DFT results

[transition-state theory on r²SCAN+rVV10] methylated amorphous SiO₂ with 2.8 Si-CH₃/nm² and 1.4 OH/nm² (model of SiOCH), reaction O-H* + SiHCl3 → O-SiHCl2* + HCl, supercell area 1.45 nm², p_gas = 10 Pa (remark: this method missed its lab check on sticking probabilities; a higher saddle may lie on the way; one patch of a glass that a learned potential made; the slab may have a lower form): log10 of the net turnover frequency in s⁻¹ at 150 °C, neglecting competing reactions = -6.1, log10 of the net turnover frequency in s⁻¹ at 250 °C, neglecting competing reactions = -5.1, log10 of the net turnover frequency in s⁻¹ at 350 °C, neglecting competing reactions = -4.3, log10 of the net turnover frequency in s⁻¹ at 450 °C, neglecting competing reactions = -3.8
[transition-state theory on r²SCAN+rVV10] clean Cu(111), reaction C4H9S* + H2 → BuSH + H* at a full inhibitor layer of butanethiol (bound by BuSH → C4H9S* + ½ H2; 6.1 per nm²), supercell area 1.48 nm², p_gas = 10 Pa (remark: this method missed its lab check on layers' densities and losses; a higher saddle may lie on the way): log10 of the net turnover frequency in s⁻¹ at 150 °C, neglecting competing reactions = -12.1, log10 of the net turnover frequency in s⁻¹ at 250 °C, neglecting competing reactions = -8.4, log10 of the net turnover frequency in s⁻¹ at 350 °C, neglecting competing reactions = -6.2, log10 of the net turnover frequency in s⁻¹ at 450 °C, neglecting competing reactions = -4.8
[transition-state theory on ωB97M-V//r²SCAN+rVV10] β-Si₃N₄(0001) with mixed OH/NH termination (6.0 and 6.0 groups per nm², respectively), reaction C3H9Si* + H2O → C3H10OSi + H* at a full inhibitor layer of (dimethylamino)trimethylsilane (bound by SiMe3(NMe2) + H* → SiC3H9* + C2H7N; 2.0 per nm²), supercell area 1.50 nm², p_gas = 10 Pa (remark: r2SCAN+rVV10 missed its lab check on layers' densities and losses; the slab has a lower form): log10 of the net turnover frequency in s⁻¹ at 150 °C, neglecting competing reactions = -14.0, log10 of the net turnover frequency in s⁻¹ at 250 °C, neglecting competing reactions = -11.3, log10 of the net turnover frequency in s⁻¹ at 350 °C, neglecting competing reactions = -9.4, log10 of the net turnover frequency in s⁻¹ at 450 °C, neglecting competing reactions = -8.0
[transition-state theory on optB88-vdW//r²SCAN+rVV10] bare Ru(0001), reaction [CH3S]* + Ru(tmm)(CO)3 → [CH3S]Ru(tmm)(CO)2* + CO (Ru(tmm)(CO)3 = tricarbonyl(trimethylenemethane)ruthenium) at a full inhibitor layer of methanethiol (bound by MeSH → CH3S* + ½ H2; 6.3 per nm²), 1.57 nm² cell, gas at 10 Pa (remark: not checked against measurements; an unconfirmed saddle; the separated products may be too high; with estimated vibrations): log10 of the net turnover frequency in s⁻¹ at 150 °C, neglecting competing reactions = -18.5, log10 of the net turnover frequency in s⁻¹ at 250 °C, neglecting competing reactions = -15.2, log10 of the net turnover frequency in s⁻¹ at 350 °C, neglecting competing reactions = -12.9